First-principles data

Task: estimate the PBEsol on HSE06 geometries result for boron replacing magnesium paired with an oxygen vacancy in MgO in Fm-3m (charge 0, spin 1/2, about Cs symmetry, nucleus: Mg with 5 O at 2.04 to 2.11 Å, 3.9 Å from the atom with the most spin) (remark: the isotropic part lacks core polarization).
Answer: isotropic ²⁵Mg hyperfine coupling a -26.7 MHz and axial ²⁵Mg hyperfine coupling b (A∥ = a + 2b) -1.39 MHz